First-principles data

We ran DD-r2SCAN on a nitrogen–carbon defect pair (N<sub>O</sub>–C<sub>O</sub>) in monoclinic zirconium dioxide in P2<sub>1</sub>/c (most favourable atomic arrangement for each defect charge) (remark: not checked against measurements) and found that its V<sub>rel</sub> (q = +2, E<sub>F</sub> = VBM) is 1.1 Å3 and its defect relaxation volume in charge state +2 at E<sub>F</sub> = E<sub>CBM</sub> is 1.7 Å3.
We ran DD-r2SCAN on a hydrogen–zinc defect pair (H<sub>i</sub>–Zn<sub>Ga</sub>) in InGaZnO<sub>4</sub> (IGZO) in P2/m (cation-ordered structure, lowest-energy configuration for each charge state) (remark: not checked against measurements) and found that its defect relaxation volume for q = 0 is 6.5 Å3, its slope of the defect formation energy versus biaxial strain in the (001) plane (tensile positive) for charge state 0 is -6 meV/% and its strain derivative of the defect formation energy under uniaxial tension along [100], charge state 0 is -7 meV/%.
When a vacancy–vacancy defect pair (V<sub>O</sub>–V<sub>O</sub>) in α-quartz germania (most favourable atomic arrangement for each defect charge) is calculated with HSE06 (remark: not checked against measurements), the V<sub>rel</sub> (q = -1, E<sub>F</sub> = VBM) is -5.9 Å3 and the defect relaxation volume in charge state -1 at E<sub>F</sub> = E<sub>CBM</sub> is -14.9 Å3.
When the phosphorus vacancy (V<sub>P</sub>) in GaP (gallium(III) phosphide) (most favourable atomic arrangement for each defect charge) is calculated with DD-r2SCAN (remark: not checked against measurements), the V<sub>rel</sub> (q = -1, E<sub>F</sub> = VBM) is -20.1 Å3, the defect relaxation volume in charge state -1 at E<sub>F</sub> = E<sub>CBM</sub> is -17.3 Å3, the biaxial strain coefficient of the defect formation energy ((001) plane, tensile positive), lowest value over all orientations, charge state -1, Fermi energy at the valence-band edge is 30 meV/%, the upper bound over defect orientations of the formation energy change per unit tensile biaxial strain in the (001) plane, charge -1, Fermi level at VBM is 332 meV/%, the strain derivative of the defect formation energy for uniaxial stress along [110] (tensile strain positive), charge state -1, E<sub>F</sub> at the VBM, minimum over defect orientations is 14 meV/% and the formation energy change per unit tensile strain under [110] uniaxial stress, highest value over orientations, q = -1, E<sub>F</sub> at the valence band maximum is 163 meV/%.
We ran HSE06 on a substitutional platinum dopant (Pt<sub>Si</sub>) in Si (silicon) (most favourable atomic arrangement for each defect charge) (remark: the spin is unsure) and found that its defect relaxation volume for q = 0 is -2.1 Å3, its lower bound over defect orientations of the formation energy change per unit tensile biaxial strain in the (001) plane, defect charge 0 is -65 meV/%, its largest (most positive or least negative) strain derivative of the formation energy among defect orientations, (001) biaxial tension, q = 0 is 166 meV/%, its dE_f/dε for uniaxial stress ∥ [110] (ε > 0 in tension, q = 0, min. over orientations) is -71 meV/% and its dE_f/dε for uniaxial stress ∥ [110] (ε > 0 in tension, q = 0, max. over orientations) is 78 meV/%.
We ran r²SCAN on P on Ir's site in fcc Ir in Fm-3m (remark: the same calculation in PBEsol missed its lab check) and found that its V<sub>rel</sub> is 0.0 Å3, its dE_f/dε for biaxial strain in the (111) plane, tension positive is -1 meV/%, its lowest slope of formation energy vs. tensile strain among defect orientations, uniaxial stress along [100] is -31 meV/% and its highest slope of formation energy vs. tensile strain among defect orientations, uniaxial stress along [100] is 15 meV/%.
We ran DD-r2SCAN on substitutional zinc on the aluminum site (Zn<sub>Al</sub>) in AlN (aluminum nitride) (most favourable atomic arrangement for each defect charge) (remark: not checked against measurements) and found that its V<sub>rel</sub> (q = +1, E<sub>F</sub> = VBM) is 4.9 Å3, its defect relaxation volume in charge state +1 at E<sub>F</sub> = E<sub>CBM</sub> is 11.9 Å3, its gradient of formation energy against tensile biaxial strain, (001) plane, charge +1, p-type limit (E<sub>F</sub> at VBM) is -23 meV/%, its strain derivative of the defect formation energy for uniaxial stress along [100] (tensile strain positive), charge state +1, E<sub>F</sub> at the VBM, minimum over defect orientations is -47 meV/% and its formation energy change per unit tensile strain under [100] uniaxial stress, highest value over orientations, q = +1, E<sub>F</sub> at the valence band maximum is 11 meV/%.
We ran r²SCAN on substitutional calcium on the hafnium site (Ca<sub>Hf</sub>) in monoclinic hafnia in P2<sub>1</sub>/c (most favourable atomic arrangement for each defect charge) (remark: a doubtful state; not checked against measurements) and found that its defect relaxation volume for q = 0 is 5.8 Å3, its slope of the defect formation energy versus biaxial strain in the (001) plane (tensile positive) for charge state 0 is -140 meV/% and its strain derivative of the defect formation energy under uniaxial tension along [100], charge state 0 is -53 meV/%.
We ran r²SCAN on a nitrogen–fluorine defect pair (N<sub>O</sub>–F<sub>O</sub>) in cubic yttria (most favourable atomic arrangement for each defect charge) (remark: not checked against measurements) and found that its V<sub>rel</sub> (q = +1, E<sub>F</sub> = VBM) is 3.9 Å3 and its defect relaxation volume in charge state +1 at E<sub>F</sub> = E<sub>CBM</sub> is 8.3 Å3.
When off-center O on the Al site in ZrAl in Cmcm is calculated with r²SCAN (remark: may depend on the cell's size), the Ω<sub>rel</sub> (supercell size: 192 sites) is -7.2 Å3, the separation between the defect atom and its nearest Zr neighbour is 2.08 angstrom and the off-center displacement of the O defect atom is 1.12 angstrom.
When substitutional phosphorus on the oxygen site (P<sub>O</sub>) in alpha-aluminum oxide in R-3c (most favourable atomic arrangement for each defect charge) is calculated with r²SCAN (remark: not checked against measurements), the V<sub>rel</sub> (q = +1, E<sub>F</sub> = VBM) is 16.5 Å3, the defect relaxation volume in charge state +1 at E<sub>F</sub> = E<sub>CBM</sub> is 24.4 Å3, the gradient of formation energy against tensile biaxial strain, (001) plane, charge +1, p-type limit (E<sub>F</sub> at VBM) is -384 meV/%, the strain derivative of the defect formation energy for uniaxial stress along [100] (tensile strain positive), charge state +1, E<sub>F</sub> at the VBM, minimum over defect orientations is -156 meV/% and the formation energy change per unit tensile strain under [100] uniaxial stress, highest value over orientations, q = +1, E<sub>F</sub> at the valence band maximum is -110 meV/%.
We ran r²SCAN on one F atom captured by the N monovacancy in Ti<sub>2</sub>N (dititanium nitride) in P4<sub>2</sub>/mnm (fluorine with 6 Ti in its first coordination shell) (remark: rough, from a coarse k-mesh) and found that its V<sub>rel</sub> is 2.6 Å3.
We ran r²SCAN on a vacancy–fluorine defect pair (V<sub>C</sub>–F<sub>C</sub>) in 4H-silicon carbide (most favourable atomic arrangement for each defect charge) (remark: not checked against measurements) and found that its defect relaxation volume for q = 0 is 4.4 Å3, its slope of the defect formation energy versus biaxial strain in the (001) plane (tensile positive) for charge state 0 is -75 meV/%, its dE_f/dε for uniaxial stress ∥ [100] (ε > 0 in tension, q = 0, min. over orientations) is -128 meV/% and its dE_f/dε for uniaxial stress ∥ [100] (ε > 0 in tension, q = 0, max. over orientations) is 39 meV/%.
We ran r²SCAN on antisite ruthenium on the silicon sublattice (Ru<sub>Si</sub>) in Ru<sub>2</sub>Si in Pnma and found that its Ω<sub>rel</sub> (supercell size: 96 sites) is 3.1 Å3 and its Bader charge of the Ru antisite atom is 0.08 e.
We ran DD-r2SCAN on substitutional rhenium on the gallium site (Re<sub>Ga</sub>) in monoclinic gallium(III) oxide (most favourable atomic arrangement for each defect charge) (remark: not checked against measurements) and found that its V<sub>rel</sub> (q = +1, E<sub>F</sub> = VBM) is 4.9 Å3 and its defect relaxation volume in charge state +1 at E<sub>F</sub> = E<sub>CBM</sub> is 12.1 Å3.
We ran HSE06 on substitutional yttrium on the hafnium site (Y<sub>Hf</sub>) in zircon-type hafnium orthosilicate (most favourable atomic arrangement for each defect charge) (remark: not checked against measurements) and found that its defect relaxation volume for q = 0 is 9.9 Å3.